Computed values

Crystal  Case  Theory  Remark  Result
amorphous phase of In-Ga-Zn-O with 4:2:3 cation stoichiometry  In atom (bonded to 5 O; 3.62 Å from the defect) at interstitial H (charge +1; as a hydroxyl; nearest metals Zn at 2.5 Å, In at 2.6 Å, Ga at 2.6 Å, In at 3.3 Å and Ga at 3.4 Å)  HSE06 on r2SCAN geometries  such values missed their lab check, which had only other elements; a learned potential made the glass; includes a lasting rearrangement of the glass  ¹¹⁵In nuclear quadrupole coupling constant (C_Q) 192 MHz
amorphous InGaZnO4 (cooled at 3 K/ps)  In atom (bonded to 5 O at 2.13 to 2.19 Å), defect-free, quenched sample 7  r2SCAN with semicore states  such values missed their lab check, which had only other elements; a learned potential made the glass; the sign means little, as η is near 1  ¹¹⁵In nuclear quadrupole coupling constant (C_Q) 115 MHz
amorphous phase of In-Ga-Zn-O with 2:1:1 cation stoichiometry  In atom (bonded to 5 O; 2.63 Å from the defect) at interstitial H (charge -1; as H on metal; nearest metals Zn at 1.6 Å, Zn at 1.7 Å, In at 2.6 Å, Ga at 2.9 Å and Zn at 3.2 Å)  r²SCAN  such values missed their lab check, which had only other elements; a learned potential made the glass; usually not the lowest form at this charge; includes a lasting rearrangement of the glass  ¹¹⁵In nuclear quadrupole coupling constant (C_Q) 336 MHz; electric field gradient asymmetry parameter 0.46
amorphous phase of In-Ga-Zn-O with 4:1:1 cation stoichiometry  In atom (bonded to 6 O; 3.97 Å from the defect) at an O vacancy holding two H (charge 0; as two H on metals; the missing O was bonded to 3 In and 1 Ga; nearest metals In at 2.2 Å, In at 2.2 Å, In at 2.2 Å, Ga at 2.3 Å and In at 3.1 Å)  HSE06 on r2SCAN geometries  such values missed their lab check, which had only other elements; a learned potential made the glass; the sign means little, as η is near 1  ¹¹⁵In nuclear quadrupole coupling constant (C_Q) 326 MHz
amorphous phase of In-Ga-Zn-O with 10:1:1 cation stoichiometry  In atom (bonded to 4 O; 2.98 Å from the defect) at an O vacancy (charge +2; the missing O was bonded to 3 In; nearest metals In at 2.3 Å, In at 2.5 Å, In at 3.0 Å, In at 3.2 Å and In at 3.5 Å)  r²SCAN  such values missed their lab check, which had only other elements; a learned potential made the glass; the sign means little, as η is near 1  ¹¹⁵In nuclear quadrupole coupling constant (C_Q) -221 MHz; electric field gradient asymmetry parameter 0.91
amorphous form of In2O3  In atom (bonded to 6 O; 2.95 Å from the defect) at interstitial H (charge +1; as a hydroxyl; nearest metals In at 2.5 Å, In at 2.6 Å, In at 2.9 Å, In at 3.1 Å and In at 3.3 Å)  HSE06 on r2SCAN geometries  such values missed their lab check, which had only other elements; a learned potential made the glass; the structure isn't a minimum in HSE06  ¹¹⁵In nuclear quadrupole coupling constant (C_Q) -149 MHz
In-Ga-O in the amorphous phase (In:Ga at. ratio 1:1)  In atom (bonded to 5 O at 2.09 to 2.26 Å), defect-free, quenched sample 3  r²SCAN  such values missed their lab check, which had only other elements; a learned potential made the glass; the sign means little, as η is near 1  ¹¹⁵In nuclear quadrupole coupling constant (C_Q) 209 MHz; electric field gradient asymmetry parameter 0.91
In-Ga-O in the amorphous phase (In:Ga at. ratio 1:2)  In atom (bonded to 4 O at 2.02 to 2.13 Å), defect-free, quenched sample 1  LAK on r2SCAN geometries  such values missed their lab check, which had only other elements; a learned potential made the glass; the sign means little, as η is near 1  ¹¹⁵In nuclear quadrupole coupling constant (C_Q) 258 MHz
amorphous In-Ga oxide (In:Ga = 3:1)  In atom (bonded to 5 O and 1 H; to 6 O without the defect; 2.05 Å from the defect) at interstitial H (charge -1; as H on metal; nearest metals In at 1.8 Å, In at 2.0 Å, Ga at 3.3 Å, Ga at 3.4 Å and Ga at 3.5 Å)  LAK on r2SCAN geometries  such values missed their lab check, which had only other elements; a learned potential made the glass; usually not the lowest form at this charge; includes a lasting rearrangement of the glass  ¹¹⁵In nuclear quadrupole coupling constant (C_Q) -131 MHz
amorphous phase of In-Ga-Zn-O with 3:1:2 cation stoichiometry  In atom (bonded to 6 O at 2.07 to 2.58 Å), defect-free, quenched sample 6  LAK on r2SCAN geometries  such values missed their lab check, which had only other elements; a learned potential made the glass  ¹¹⁵In nuclear quadrupole coupling constant (C_Q) 357 MHz
amorphous phase of In-Ga-Zn-O with 2:2:1 cation stoichiometry  In atom (neighbours O at 2.12, 2.16, 2.21, 2.41, 2.50 and 2.55 Å; H at 1.92 Å; nearest metal Ga at 2.97 Å; 1.92 Å from the defect) at interstitial H (charge -1; as H on metal; nearest metals In at 1.9 Å, In at 2.0 Å, Ga at 2.8 Å, Ga at 3.0 Å and In at 3.3 Å)  LAK on r2SCAN geometries  such values missed their lab check, which had only other elements; a learned potential made the glass; usually not the lowest form at this charge  ¹¹⁵In nuclear quadrupole coupling constant (C_Q) 304 MHz; electric field gradient asymmetry parameter 0.10
amorphous phase of In-Ga-Zn-O with 5:1:3 cation stoichiometry  In atom (bonded to 6 O; 3.31 Å from the defect) at an O vacancy (charge +2; the missing O was bonded to 2 In, 1 Ga and 1 Zn; nearest metals In at 2.3 Å, In at 2.3 Å, Zn at 2.5 Å, Ga at 2.9 Å and In at 3.3 Å)  LAK on r2SCAN geometries  such values missed their lab check, which had only other elements; a learned potential made the glass; the structure isn't a minimum in HSE06; includes a lasting rearrangement of the glass  ¹¹⁵In nuclear quadrupole coupling constant (C_Q) -155 MHz
amorphous phase of In-Ga-Zn-O with 5:1:6 cation stoichiometry  In atom (bonded to 6 O at 2.13 to 2.27 Å) (the lower in coupling of 2 such), defect-free, quenched sample 1  r²SCAN  such values missed their lab check, which had only other elements; a learned potential made the glass  ¹¹⁵In nuclear quadrupole coupling constant (C_Q) -93 MHz; electric field gradient asymmetry parameter 0.35